Formula; Symmetry; Method; Reflectance (λ = 450 nm) [%]; Reflectance (λ = 550 nm) [%]; Reflectance (λ = 633 nm) [%]; Reflectance (λ = 650 nm) [%]
YAg₆O₈Cl; Fm3̄m, #225; DFT-r2SCAN; 27; 31; 24; 26
Ti₂Zn; Cmcm, #63; DFT-r2SCAN; 59; 57; 53; 54
Ti5TaRu6; Immm; DFT-r2SCAN; 64; 58; 57; 56
YNiAs; P6̄m2, #187; DFT-r2SCAN; 25; 40; 53; 54
SrY₃Fe; Pm3̄m, #221; DFT-r2SCAN; 54; 49; 52; 53
Pd2IrSe6; C2/m; r²SCAN+rVV10; 56; 57; 60; 59
Ca₂Au₃In; Imm2, #44; DFT-r2SCAN; 49; 52; 56; 57
V2AuAl; I4/mmm; DFT-r2SCAN; 57; 51; 47; 46
C16 Zr2Ni; I4/mcm; DFT-r2SCAN; 52; 62; 65; 66
La3CoAl; C2/m; DFT-r2SCAN; 58; 58; 57; 57
Pd4AgGa; Cmmm; DFT-r2SCAN; 51; 57; 63; 64
SrMg₂Au₃; Cmcm, #63; DFT-r2SCAN; 60; 66; 67; 68
Ba₂Pd₆InGe; C2/m, #12; DFT-r2SCAN; 54; 51; 50; 49
CuInTiS₄; Imma, #74; DFT-r2SCAN; 27; 23; 33; 35
Hf4BC2; Cmcm; DFT-r2SCAN; 39; 47; 47; 47
Ba₂RhCuSb₂; P6̄m2, #187; r²SCAN+rVV10; 33; 36; 40; 42
Y₃Ir₂PdSn₃; P6̄2m, #189; DFT-r2SCAN; 42; 47; 49; 50
LiRuO₄; Cmcm, #63; DFT-r2SCAN; 25; 20; 19; 18
Sc₆RuPd; I4/mmm, #139; DFT-r2SCAN; 45; 41; 45; 46
TiPd₆Cu₅; Cmmm, #65; DFT-r2SCAN; 64; 67; 65; 65
Y6C2PTe3; C2/m; DFT-r2SCAN; 31; 36; 37; 37
ordered Sr₂.₅Ca₀.₅Ag; Immm, #71; DFT-r2SCAN; 61; 65; 67; 68
Ag₂ZnSn; P4/mmm, #123; DFT-r2SCAN; 72; 67; 70; 72
V4InC2S; P-6m2; DFT-r2SCAN; 51; 48; 52; 52